According to DFT-r2SCAN, tetragonal TiAu4 (space group I4/m) has a (ρλ)_max (worst transport axis) of 47.6 ×10⁻¹⁶ Ω m².